Computed values

[HISS] interstitial O2 in a-InGaZnO with In:Ga:Zn = 2:3:1 (remark: a learned potential made the glass; not checked against measurements, and a related check on crystals missed): standard deviation over sites beside voids of the transition level (0/-2) = 0.13 eV, standard deviation over sites beside voids of the transition level (0/-1) = 0.21 eV, standard deviation over sites beside voids of the transition level (-1/-2) = 0.27 eV
[hybrid DFT (HSE06)] an interstitial O2 molecule in amorphous InGaZnO4 (cooled at 270 K/ps) (remark: a learned potential made the glass; not checked against measurements, and a related check on crystals missed): standard deviation over sites beside voids of the transition level (0/-2) = 0.20 eV, standard deviation over sites beside voids of the transition level (0/-1) = 0.28 eV, standard deviation over sites beside voids of the transition level (-1/-2) = 0.28 eV